DFT results

Crystal; Space group; Theory; Remark; Formation energy per atom [eV per atom]; measured
Ge3Pt4Si; Pm, no. 6; r²SCAN; -; -0.52; -
AsSeZn; P-3m1, no. 164; LDA; doubtful: it includes the strain energy of another functional's geometry; -0.23; -
CLaRh2Si2; I4/mmm, no. 139; r2SCAN+SOC; -; -0.93; -
AlCu3Ni2O6; C2/m, no. 12; r²SCAN; -; -1.39; -
GaIn2N4Sc; C2/m, no. 12; PET-OMat-S (machine-learned potential); -; -0.32; -
Co2Fe8GaSn; I4/mmm, no. 139; PET-OMat-S (machine-learned potential); -; 0.03; -
CdIn4Sb4Se; R3m; vdW-DF3-opt2; doubtful: it includes the strain energy of another functional's geometry; -0.16; -
AsHSr; R3m, no. 160; PBEsol; -; -0.74; -
In3AlSbAs3; Pmm2; PET-OMAD-S (machine-learned potential); -; -0.19; -
Mg2Pd; I4/mcm; BEEF-vdW; -; -0.51; -
Br4Cs2I2Sn; I4/mmm, no. 139; PBEsol; -; -1.32; -
Al2SiZr; Cmcm, no. 63; PBEsol; -; -0.47; -
potassium sulphide; P42/mnm, no. 136; MACE-MPA-0+D3(BJ) (machine-learned potential); -; -1.04; K2S (Fm-3m): formation enthalpy -91 kcal/mol (298 K)
In4As3P; Cm; PBEsol; -; -0.19; -
zinc-blende aluminum arsenide; -; HSE06; doubtful: it includes the strain energy of another functional's geometry; -0.64; formation enthalpy -116.3 kJ/mol (cubic, 298 K)
NaBeAs; P4/nmm; HSE06; -; -0.48; -